DFT results

AlN(10-10) with OH singly capping each uppermost Al and H singly capping each uppermost N, 6.5 OH per nm² of which are substituted by Br, periodic surface cell, 0.93 nm² in area by HSE06//r2SCAN+rVV10 (remark: the starting surface has a lower form) → VBM of the upper half of the slab vs. vacuum -6.67 eV, E_LUMO − E_vac for the upper half of the slab -2.51 eV
OH-terminated MgO(111) (initial bridging hydroxyl density 13.1 nm⁻²) with 13.1 OH/nm² exchanged for Br, periodic surface cell, 0.92 nm² in area by HSE06//r2SCAN+rVV10 (remark: a rebuilt layer, which a real surface needn't reach) → VBM of the upper half of the slab vs. vacuum -7.79 eV, E_LUMO − E_vac for the upper half of the slab -2.71 eV
Br-substituted H/4H-SiC(000-1) (one H atop each outermost C, 1.0 H per nm² replaced), periodic surface cell, 0.98 nm² in area by r2SCAN+rVV10 (remark: on the hexagonally stacked one of this polytype's two terraces; this method missed its lab check on level shifts) → VBM of the upper half of the slab vs. vacuum -4.57 eV, E_LUMO − E_vac for the upper half of the slab -1.78 eV
GaN(10-10) with one fluorine (F) on each top Ga and one H on each top N, in which 6.1 N per nm² are replaced by 3 F each, periodic surface cell, 0.99 nm² in area by r2SCAN+rVV10 → VBM of the upper half of the slab vs. vacuum -8.77 eV, E_LUMO − E_vac for the upper half of the slab -5.54 eV